DFT results

C2H11N9O8 (Cc) | r²SCAN+rVV10 | E_f: -0.40 eV atom⁻¹
Sr6Sn2O (P21/c, #14) | DFT-r2SCAN | E_f: -1.12 eV atom⁻¹
Cs5PuO6 (C2/m, #12) | DFT-r2SCAN | E_f: -2.05 eV atom⁻¹
Gd2MnSbO7 (Imma, #74) | r²SCAN+U | E_f: -2.82 eV atom⁻¹
C15H16FeO2 (P21) | r²SCAN+rVV10 | E_f: -0.14 eV atom⁻¹
Tl2UGeTe4 (P2/m, #10) | r²SCAN+rVV10 | E_f: -0.52 eV atom⁻¹
Ba2RuRhSi2 (P-4m2, #115) | r²SCAN+rVV10 | E_f: -0.74 eV atom⁻¹
ScZrFeGe2 (C2/m, #12) | DFT-r2SCAN | E_f: -0.68 eV atom⁻¹
ZnInSb2 (I-42d) | r²SCAN+rVV10 | E_f: -0.04 eV atom⁻¹
Cs4(O2)6Br (Im-3) | DFT-r2SCAN | E_f: -0.72 eV atom⁻¹
C17H14ClFN2O (P-1, #2) | r²SCAN+rVV10 | E_f: -0.12 eV atom⁻¹
Ho6Co2Al (Immm, #71) | DFT-r2SCAN | E_f: -0.22 eV atom⁻¹
PdSe2S2 (P-1, #2) | DFT-r2SCAN | E_f: -0.11 eV atom⁻¹
Ta4WMo (P4/mmm) | DFT-r2SCAN | E_f: -0.12 eV atom⁻¹
BaCaSn (P-62m, #189) | DFT-r2SCAN | E_f: -0.78 eV atom⁻¹
(HBr)(Br2) (P-1, #2) | r²SCAN+rVV10 | E_f: -0.12 eV atom⁻¹
SrCaAs2O7 (P-1) | DFT-r2SCAN | E_f: -2.28 eV atom⁻¹
Ca3As2F (C2/c, #15) | DFT-r2SCAN | E_f: -2.01 eV atom⁻¹
V4CrRu3 (Pmmm, #47) | DFT-r2SCAN | E_f: -0.30 eV atom⁻¹
Sr3In9Ga2 (Immm, #71) | DFT-r2SCAN | E_f: -0.40 eV atom⁻¹
C28H30N4O2S2 (P-1, #2) | r²SCAN+rVV10 | E_f: -0.11 eV atom⁻¹
ScIrCuAl (F-43m, #216) | DFT-r2SCAN | E_f: -0.72 eV atom⁻¹
Ba2CeZrS6 (P21/c, #14) | r²SCAN+rVV10 | E_f: -2.20 eV atom⁻¹
CaPdGe2 (Immm) | DFT-r2SCAN | E_f: -0.65 eV atom⁻¹